Calculated properties

acidic Ga–Sb hydrolysis (cluster: GaCl2(H2O)-SbH2, model for: GaSb, etchant: aq. H3O⁺), explicit solvation by 3 extra waters, 1 molar etchant, hydrolytic mechanism by LC-ωPBE-D3(BJ)/SMD//B3LYP-D4 (remark: this method missed its lab check; includes the metal's uptake of water; the metal may hold too few waters) -> G_rel of the intermediate (bond retained, no new ligand but H₂O on the metal, T = 25 °C, isolated reactants as zero) 41.6 kJ mol⁻¹